Computed values

According to r²SCAN, the Mössbauer signal from 99Ru nuclei in Ru₄FeHf₃ (space group P4/mmm, #123) has a mean isomer shift against Ru metal of -0.14 mm/s.
According to r2SCAN+rVV10, the 99Ru Mössbauer spectrum of Tl2AgRuCl6 (space group C2/m) has a mean isomer shift against Ru metal of -0.66 mm/s.
At the r²SCAN level, the Mössbauer signal from 99Ru nuclei in Ru₂Hf₃ (space group P4/mmm, #123) shows a mean isomer shift against Ru metal of -0.09 mm/s.
According to r²SCAN, the Mössbauer signal from 99Ru nuclei in Ru₆Sc₅Si (space group Immm, #71) has a mean isomer shift against Ru metal of -0.23 mm/s.
At the r²SCAN level, the Mössbauer signal from 99Ru nuclei in Ru₄NiZr₅ (space group P4/mmm, #123) shows a mean isomer shift against Ru metal of -0.03 mm/s.
According to r²SCAN, the Mössbauer signal from 99Ru nuclei in Ru₃La₂ (space group Cmce, #64) has a mean isomer shift against Ru metal of 0.22 mm/s.
At the r²SCAN level, the Mössbauer signal from 99Ru nuclei in Al₅Ru₆Mn (space group Cmmm, #65) shows a mean isomer shift against Ru metal of -0.33 mm/s.
According to r²SCAN, the 99Ru Mössbauer spectrum of FeRu5 (space group Amm2) has a mean isomer shift against Ru metal of 0.04 mm/s.
At the r²SCAN level, the Mössbauer signal from 99Ru nuclei in InRu₂Y₆ (space group Immm, #71) shows a mean isomer shift against Ru metal of 0.17 mm/s.
At the r²SCAN level, the Mössbauer signal from 99Ru nuclei in Ga₄CuRu₃ (space group Pmmm, #47) shows a mean isomer shift against Ru metal of -0.64 mm/s.
According to r2SCAN+rVV10, the 99Ru Mössbauer spectrum of TaRuSe4 (space group Pmn21) has a mean isomer shift against Ru metal of -0.43 mm/s.
According to r²SCAN, the 99Ru Mössbauer spectrum of Nb3Ru5 (space group Cmmm) has a mean isomer shift against Ru metal of -0.01 mm/s.
At the r²SCAN level, the Mössbauer signal from 99Ru nuclei in Ru₄MnCr (space group Amm2, #38) shows a mean isomer shift against Ru metal of 0.04 mm/s.
At the r²SCAN level, the Mössbauer signal from 99Ru nuclei in RuInBa₂O₆ (space group P3̄m1, #164) shows a mean isomer shift against Ru metal of 0.03 mm/s.
At the r²SCAN level, the Mössbauer signal from 99Ru nuclei in AlRu₆Nb₅ (space group Immm, #71) shows a mean isomer shift against Ru metal of -0.06 mm/s.
According to r²SCAN, the Mössbauer signal from 99Ru nuclei in Ru₄NbTi₃ (space group Pmmm, #47) has a mean isomer shift against Ru metal of 0.03 mm/s.
According to r²SCAN, the Mössbauer signal from 99Ru nuclei in GaRu₃Ti₂ (space group P4/mmm, #123) has a mean isomer shift against Ru metal of -0.19 mm/s.
At the r²SCAN level, the Mössbauer signal from 99Ru nuclei in IrRu₅W₂ (space group Amm2, #38) shows a mean isomer shift against Ru metal of 0.01 mm/s.
According to r²SCAN, the 99Ru Mössbauer spectrum of Hf4ZrRu5 (space group P4/mmm) has a mean isomer shift against Ru metal of -0.09 mm/s.
At the r²SCAN level, the Mössbauer signal from 99Ru nuclei in GaRu₃W₂ (space group P4/mmm, #123) shows a mean isomer shift against Ru metal of -0.14 mm/s.
At the r²SCAN level, the Mössbauer signal from 99Ru nuclei in GaRuNb (space group P6̄2m, #189) shows a mean isomer shift against Ru metal of -0.12 mm/s.
At the r²SCAN level, the Mössbauer signal from 99Ru nuclei in Ga₆Ru₅Mn (space group Immm, #71) shows a mean isomer shift against Ru metal of -0.60 mm/s.
According to r²SCAN, the 99Ru Mössbauer spectrum of Sc2Ru5B2As (space group P4/mbm) has a mean isomer shift against Ru metal of -0.30 mm/s.
At the r²SCAN level, the Mössbauer signal from 99Ru nuclei in Ir₆Ru₃Ni₂ (space group P1̄, #2) shows a mean isomer shift against Ru metal of -0.11 mm/s.
According to r²SCAN, the Mössbauer signal from 99Ru nuclei in GaRu₅Zr₂B₂ (space group P4/mbm, #127) has a mean isomer shift against Ru metal of -0.25 mm/s.
At the r²SCAN level, the Mössbauer signal from 99Ru nuclei in Ru₂TaP (space group Pnma, #62) shows a mean isomer shift against Ru metal of -0.15 mm/s.
According to r²SCAN, the Mössbauer signal from 99Ru nuclei in Ru₃VTi₂ (space group P4/mmm, #123) has a mean isomer shift against Ru metal of 0.04 mm/s.
According to r²SCAN, the Mössbauer signal from 99Ru nuclei in Ru₂FeTa₃ (space group Cmmm, #65) has a mean isomer shift against Ru metal of 0.05 mm/s.
At the r²SCAN level, the Mössbauer signal from 99Ru nuclei in Ru₄Ni₂La₃ (space group P1̄, #2) shows a mean isomer shift against Ru metal of 0.11 mm/s.
At the r²SCAN level, the 99Ru Mössbauer spectrum of WRu3 (space group Pmm2) shows a mean isomer shift against Ru metal of 0.02 mm/s.
At the r²SCAN level, the 99Ru Mössbauer spectrum of Y3Ru2 (space group P63/m) shows a mean isomer shift against Ru metal of 0.29 mm/s.
At the r²SCAN level, the Mössbauer signal from 99Ru nuclei in Ru₃Hf₂Sc (space group P4/mmm, #123) shows a mean isomer shift against Ru metal of -0.10 mm/s.